Calculated properties

| Formula | Symmetry | System | Functional | Result |
|---|---|---|---|---|
| SnGeBi₄Te₈ | P-1, #2 | 2D sheet, thickness of 2 layers | rVV10 | ionization potential (IP) 5.11 eV |
| Hf₇TiC₄N₄ | Pmm2, #25 | neutral nitrogen antisite on the carbon site (NC) (next to 4 Hf and 2 Ti), 32 atoms per supercell, pure elements as reference | PBE | E_form -1.36 eV |
| InVP₂Br₂ | P-6m2, #187 | silicon at the phosphorus position (Si_{P}), Si doping level: 12.5% | PBE+D3(BJ) | length of lattice vector a 3.671 Å; c lattice constant 11.73 Å; avg. dopant–NN distance (4 neighbors) 2.459 Å; change in average atomic volume -0.070 % |
| Sc3Ga2AlN6 | Cm | neutral Sc vacancy (site 1 of 3), 36-atom cell | PBEsol0 | calculated E_LUMO − E_HOMO 1.399 eV; net μ_spin per cell 3 Bohr magnetons; largest atomic spin magnetic moment 0.637 Bohr magnetons |